{"formula": "Ge2 Mo1 Si2 W1", "sg": "Amm2", "case": "neutral Ge vacancy (next to 2 Ge, 2 Mo, 3 Si and 3 W), supercell size: 36 atoms", "xc": "r2SCAN+SOC", "electronic density of states near the Fermi level (within about 0.4 eV) [states/eV per atom]": 0.304}
{"formula": "Co2 Ga1 Li1 O4", "sg": "C2/m", "xc": "r2SCAN+rVV10", "E_f [eV per atom]": -1.29}
{"formula": "Co1 Fe2 Ni1", "sg": "Pmma", "case": "(100) facet, slab thickness = 5.3 Å", "xc": "MEAM (force field)", "specific surface energy [J/m²]": 2.23}
{"formula": "CaRh2", "sg": "Fd-3m", "xc": "PBEsol", "electronic density of states near the Fermi level (within about 0.4 eV) [states/eV per atom]": 1.038}